Simulation summary

compound  symmetry  case  method  result
monoclinic AlBrI2  Cm  neutral vacancy on the bromine sublattice (V_Br), 36-atom cell  r2SCAN+D3(BJ)-ATM  net magnetic moment of the simulation cell (spin only) 1 μB; maximum local spin moment 0.325 μB
hexagonal Pd6Cu2Ge (10-10)  P-62m  6.3 Å film  r2SCAN  ⟨dNN⟩ 2.556 angstrom; film thickness (nucleus to nucleus) 4.634 angstrom; shortest interatomic distance d_min 2.487 angstrom
AgCuO2  P63/mmc  Zn substituting for Cu, 1 in 8  PBEsol+DMFT  highest long-lived on-site d-electron moment in the paramagnetic (PM) phase 0.601 μB; highest instantaneous on-site magnetic moment of the d electrons 0.993 μB
HfZrCN  I-4m2  neutral Hf-on-Zr antisite (next to 4 C and 2 N), 32-atom cell, from the pure elements  PET-OMat-S (machine-learned potential)  ΔEf -0.15 eV
In3Al5N7P  P3m1  neutral Al vacancy (site 5 of 5), 48-atom cell, from the pure elements  PBEsol  ΔEf 0.50 eV
B2 RhIn  -  hafnium replacing rhodium (Hf_Rh), 1 in 16  SG4  density of states within about 0.4 eV of the Fermi energy 0.535 states/eV per atom
In3GaAs4  Pm  neutral In vacancy (site 1 of 3), 32-atom cell, from the pure elements  r2SCAN  ΔEf 3.82 eV
rhombohedral Zr6RuIn (10-10)  R-3  9.3 Å film  r2SCAN  calculated energy gap 0.00 eV